Computed values

HSE06 on r2SCAN geometries gives the metal atom (of those within 4 Å) whose 1s level changes most at an O vacancy (charge +2) in amorphous InGaZnO_x (In/Ga/Zn molar ratio 2/3/1) (remark: such values missed their lab check, which had only other elements; a learned potential made the glass; some sites include a lasting rearrangement of the glass) a site-averaged magnitude of C_Q for ¹¹⁵In (14 sites with In in that position) of 302 MHz, a ¹¹⁵In nuclear quadrupole coupling constant C_Q (absolute value, minimum over 14 indium sites) of 190 MHz, a maximum magnitude of the ¹¹⁵In quadrupolar coupling constant C_Q over 14 In sites of 700 MHz, a 1σ scatter of absolute ¹¹⁵In C_Q values over 14 sites occupied by In of 125 MHz, a mean absolute ¹¹⁵In NQCC (C_Q) for the 4 sites with 4 O in the first coordination shell of 386 MHz and a mean absolute ¹¹⁵In NQCC (C_Q) for the 9 sites with 5 O in the first coordination shell of 262 MHz.
DD-RSH-CAM predicts that Li at an interstitial site in cristobalite-like germanium(IV) selenide in I-42d, tetragonal (remark: this charge state isn't settled) has a d_min(Li–Se), q = -1 of 2.53 angstrom.
ωB97X-D3(BJ) gives the transition state for gas-phase abstraction from CoH(PF3)4 by atomic hydrogen to give Co(PF3)4 and H2 (via the spin-doublet route) an imag. freq. (abs. value) of 594 1/cm, a length of the additional Co-H bond between the two reactants of 1.50 angstrom, a Co-H Mayer bond order (extra bond between the reactants) of 0.65, a Hirshfeld partial charge summed over the first reactant's atoms of 0.04 e and a spin density summed over the first reactant's atoms of 1.01.
HSE06 gives the vacancy–S complex (V_Ga–S_O) in β-gallium sesquioxide in C2/m, monoclinic (with the Ga site 4-coordinated by O (⟨d⟩ = 1.84 Å) and the O site 3-coordinated by Ga (⟨d⟩ = 1.87 Å), net spin moment 1 μ_B at q = 0, 0 μ_B at q = -1) (remark: the same atoms are lower as another defect; such barriers missed their lab check, and real ones can be far lower) a classical electron trapping barrier from configuration-coordinate potential energy curves, defect charge 0 before capture of 0.00 eV and a ΔE_b for e⁻ capture (Marcus), initial charge state 0 of 0.00 eV.
HSE06 predicts that Si at an interstitial site in ScAl7N8 in Cm, monoclinic (alloy with ordered site occupancies) (remark: a lower state may be missing; the guest may have taken a host atom's site; this method missed its lab check) has a highest stable charge state of 4 e.
DLPNO-CCSD(T)/CBS//B3LYP-D4 plus ωB97M-V/SMD solvation predicts that the aqueous cleavage of the Si-C bond of Si(OH)2-CH2 in the ring Si(OH)2CH2(SiH2CH2) (a cluster model of SiC or SiCO) by F⁻ (associative attack at 1 molar etchant, with 3 more water molecules included explicitly) (remark: this method missed its lab check) has a ΔG of the reactant complex vs. separated reactants (25 °C) of 22.0 kJ/mol, a ΔG of TS1 for Si-F bond formation at 25 °C with respect to the separate reactants of 53.8 kJ/mol, a Gibbs free energy of the intermediate (adduct) relative to the separated reactants at 25 °C of 43.0 kJ/mol, a G_rel(TS2) at 25 °C (Si–C bond rupture and H transfer, separated reactants = 0) of 68.8 kJ/mol and a free energy of the product complex with respect to the isolated reactants at 25 °C of -133.8 kJ/mol.
HSE06 gives C on Si's site next to S on C's site in 4H-SiC in P63mc (4H polytype, charge +1, spin 1/2, on the hexagonal site of C and the quasi-cubic site of Si, about Cs symmetry, nucleus: C with 1 C at 1.56 Å and 3 Si at 1.89 to 1.96 Å, 1.56 Å from the atom with the most spin, mean of 2 alike) a carbon-13 contact hyperfine coupling of -16.3 MHz, a ¹³C anisotropic hyperfine parameter b (A∥ = a + 2b) of 1.56 MHz, a local spin population from Voronoi analysis of 0.013 electrons, an integrated s spin density inside the atomic PAW sphere of -0.003 electrons and a local p-channel spin population (PAW-sphere projection) of -0.009 electrons.
ωB97M-V/SMD//B3LYP-D4 predicts that In–N bond cleavage in InCl2(H2O)-NHIn(OH)2(H2O) (a cluster model of InN) by HF together with H3O⁺ in aqueous solution (3 extra explicit H2O, [preassociated etchant] = 1 M, via initial coordination of the entering group to the metal) (remark: this method missed its lab check; includes the metal's uptake of water; the metal may hold too few waters; forms with a further bridge, which can be much lower, were left out) has an electronic energy ΔE of the prereaction complex referenced to the free reactants of -194.2 kJ/mol, an electronic energy of the In–F bond-forming first transition state with respect to the separated reactants of -174.3 kJ/mol, an INT electronic energy vs. separated reactants (non-water ligand added to metal, target bond unbroken) of -200.5 kJ/mol and an electronic energy ΔE_el of the second TS (H transfer with rupture of the In–N bond) referenced to the infinitely separated reactants of -129.4 kJ/mol.